First-principles data

With RPBE//r2SCAN+rVV10, we obtain for the reaction AlCl3(CO)2* + 3 H* (on O) → Al vacancy holding 3 H + AlCl3(CO)2(g) at a top Al atom (originally bonded to 3 O) on bare α-Al2O3(0001) (1.37 nm² cell) (remark: not checked against measurements; a state may be metastable; the last uptake includes an O atom's return to its site) an E_des(etch product) of 1.06 eV.
Calculations on the reaction Cd(HCOO)2* → Cd vacancy + Cd(HCOO)2(g) at a top Cd atom (originally bonded to 7 F) on CdF2(111) (1.50 nm² cell) with HSE06-D3(BJ)//r2SCAN+rVV10 (remark: not checked against measurements; a state may be metastable) yield an E_des(etch product) of 4.02 eV.
Calculations on the reaction La(acnac)3* → La vacancy + La(acnac)3(g) (acnac = 4-iminopent-2-en-2-olate) at a top La atom (originally bonded to 8 Cl) on (10-10) LaCl3 surface (lateral cell area of 1.96 nm²) with RPBE//r2SCAN+rVV10 (remark: not checked against measurements; a state may be metastable) yield an E_des(etch product) of 0.41 eV.
Calculations on the reaction Mg(CH3)* + F* → Mg vacancy + MgF(CH3)(g) at a top Mg atom (originally bonded to 3 O and 3 F) on fluorinated MgO(111), with 13.1 F per nm² (lateral cell area of 1.22 nm²) with RPBE//r2SCAN+rVV10 (remark: not checked against measurements) yield an E_des(etch product) of 3.82 eV.
Calculations on the reaction Hf(NMe2)3* + F* → Hf vacancy + HfF(NMe2)3(g) at a top Hf atom (originally bonded to 6 F) on amorphous HfF4 (1.39 nm² cell) with ωB97M-V//r2SCAN+rVV10 (remark: not checked against measurements; a state may be metastable; one site of one small amorphous model) yield an E_des(etch product) of 3.51 eV.
Calculations on the reaction LaCl3(py)* + 3 H* (on O) → La vacancy holding 3 H + LaCl3(py)(g) (py = pyridine) at a top La atom (originally bonded to 6 O) on adsorbate-free hexagonal La2O3(0001) surface (lateral cell area of 1.20 nm²) with rev-vdW-DF2//r2SCAN+rVV10 (remark: not checked against measurements; a state may be metastable) yield an E_des(etch product) of 3.79 eV.
Calculations on the reaction CaI* + F* → Ca vacancy + CaFI(g) at a top Ca atom (originally bonded to 7 F) on (111) CaF2 surface (lateral cell area of 1.52 nm²) with ωB97M-V//r2SCAN+rVV10 (remark: not checked against measurements) yield an E_des(etch product) of 6.44 eV.
With r2SCAN+rVV10, we obtain for the reaction Zn(acac)2* → Zn vacancy + Zn(acac)2(g) at a top Zn atom (originally bonded to 5 F) on (101) ZnF2 surface (lateral cell area of 1.32 nm²) (remark: not checked against measurements; a state may be metastable) an E_des(etch product) of 3.35 eV.
Calculations on the reaction Sc(PEt3)2* + 3 F* → Sc vacancy + ScF3(PEt3)2(g) at a top Sc atom (originally bonded to 5 F) on five-coordinate site of ScF3(100) (lateral cell area of 1.62 nm²) with ωB97M-V//r2SCAN+rVV10 (remark: not checked against measurements; a state may be metastable; includes a rearrangement of the surface; the vacancy's form may be peculiar to r2SCAN+rVV10) yield an E_des(etch product) of 4.55 eV.
Calculations on the reaction Sn(N2H4)* + 4 F* → Sn vacancy + SnF4(N2H4)(g) at a top Sn atom (originally bonded to 5 O and 1 F) on fluorinated (110) surface of rutile SnO2 bearing 9.3 F atoms per nm² (lateral cell area of 1.29 nm²) with RPBE//r2SCAN+rVV10 (remark: not checked against measurements; a state may be metastable; sensitive to the slab's thickness) yield an E_des(etch product) of 1.97 eV.
Calculations on the reaction Zr(DME)* + 4 F* → Zr vacancy + ZrF4(DME)(g) (DME = 1,2-dimethoxyethane) at a top Zr atom (originally bonded to 6 F; already out on the surface, 6.4 Å from its lattice site) on fluorinated m-ZrO2(-111) with 18.0 F/nm² (surface: rebuilt, cell area: 1.33 nm²) with HSE06-D3(BJ)//r2SCAN+rVV10 (remark: not checked against measurements; includes a rearrangement of the surface; the surface has many rebuilt forms, and lower ones may exist; the surface is metastable, as it has a lower form) yield an E_des(etch product) of 3.39 eV.
With ωB97M-V//r2SCAN+rVV10, we obtain for the reaction Hf(CH3COO)4* → Hf vacancy + Hf(CH3COO)4(g) at a top Hf atom (originally bonded to 6 F) on HfF4(100) (1.52 nm² cell) (remark: not checked against measurements; a state may be metastable) an E_des(etch product) of 4.93 eV.
Calculations on the reaction Ga(NMe2)3* → Ga vacancy + Ga(NMe2)3(g) at a top Ga atom (originally bonded to 6 F) on sixfold-coordinated site on GaF3(01-12) (lateral cell area of 2.01 nm²) with RPBE//r2SCAN+rVV10 (remark: not checked against measurements; a state may be metastable) yield an E_des(etch product) of 1.51 eV.
Calculations on the reaction Cu(NMe2)* → Cu vacancy + Cu(NMe2)(g) at a top Cu atom (originally bonded to 3 Cl) on CuCl(110) (1.60 nm² cell) with ωB97M-V//r2SCAN+rVV10 (remark: not checked against measurements; the whole slab distorted, so it may not be the real surface) yield an E_des(etch product) of 3.31 eV.
With rev-vdW-DF2//r2SCAN+rVV10, we obtain for the reaction Al(OiPr)2* + F* → Al vacancy + AlF(OiPr)2(g) at a top Al atom (originally bonded to 5 F) on 5-coordinate surface site on α-AlF3(01-12) (lateral cell area of 1.92 nm²) (remark: not checked against measurements; a state may be metastable) an E_des(etch product) of 4.80 eV.
Calculations on the reaction ZrBr2* + 2 F* → Zr vacancy + ZrF2Br2(g) at a top Zr atom (originally bonded to 6 F) on glassy ZrF4 (lateral cell area of 1.39 nm²) with RPBE//r2SCAN+rVV10 (remark: not checked against measurements; one site of one small amorphous model) yield an E_des(etch product) of 0.71 eV.
With ωB97M-V//r2SCAN+rVV10, we obtain for the reaction Mn(N2H4)* + 2 Cl* → Mn vacancy + MnCl2(N2H4)(g) at a top Mn atom (originally bonded to 5 Cl) on (10-14) MnCl2 surface (lateral cell area of 1.58 nm²) (remark: not checked against measurements) an E_des(etch product) of 3.04 eV.
With r2SCAN+rVV10, we obtain for the reaction Cr(CH3COO)3* + 3 H* (on O) → Cr vacancy holding 3 H + Cr(CH3COO)3(g) at a top Cr atom (originally bonded to 5 O) on bare Cr2O3(01-12) (1.32 nm² cell) (remark: not checked against measurements; a state may be metastable; the last uptake includes an O atom's return to its site) an E_des(etch product) of 6.09 eV.
With RPBE//r2SCAN+rVV10, we obtain for the reaction Pb(NMe2)2* → Pb vacancy + Pb(NMe2)2(g) at a top Pb atom (originally bonded to 7 F) on (111) surface of β-PbF2 (lateral cell area of 1.35 nm²) (remark: not checked against measurements; may include a rearrangement of the surface; the vacancy's form may be peculiar to r2SCAN+rVV10) an E_des(etch product) of 0.50 eV.
Calculations on the reaction Y(CH3)* + 2 F* → YF2(CH3)(g) at the added Y atom (originally bonded to 6 F) on YF3(010) plus one YF3 unit (lateral cell area of 1.66 nm²) with ωB97M-V//r2SCAN+rVV10 (remark: not checked against measurements) yield an E_des(etch product) of 3.39 eV.
With r2SCAN+rVV10, we obtain for the reaction CoI2* → CoI2(g) at the added Co atom (originally bonded to 4 Cl) on CoCl2(10-14) with one added CoCl2 unit (1.49 nm² cell) (remark: not checked against measurements) an E_des(etch product) of 1.56 eV.
Calculations on the reaction Ti(NMe2)4* → Ti vacancy + Ti(NMe2)4(g) at a top Ti atom (originally bonded to 4 O and 2 F) on fluorinated anatase TiO2(101) carrying 10.3 F/nm² (lateral cell area of 1.16 nm²) with rev-vdW-DF2//r2SCAN+rVV10 (remark: not checked against measurements; a state may be metastable) yield an E_des(etch product) of 1.74 eV.
With r2SCAN+rVV10, we obtain for the reaction Hf(NH2)* + 3 Cl* → Hf vacancy + HfCl3(NH2)(g) at a top Hf atom (originally bonded to 4 O and 3 Cl) on chlorinated monoclinic HfO2(-111), with 9.2 Cl per nm² (1.31 nm² cell) (remark: not checked against measurements; a state may be metastable; includes the strain of a crowded layer; may include a rearrangement of the surface) an E_des(etch product) of 2.34 eV.
Calculations on the reaction Y(tfac)3* + 3 H* (on O) → Y vacancy holding 3 H + Y(tfac)3(g) (tfac = trifluoroacetylacetonate) at a top Y atom (originally bonded to 5 O) on clean Y2O3(111) surface of the bixbyite phase (lateral cell area of 1.94 nm²) with ωB97M-V//r2SCAN+rVV10 (remark: not checked against measurements; a state may be metastable) yield an E_des(etch product) of 6.51 eV.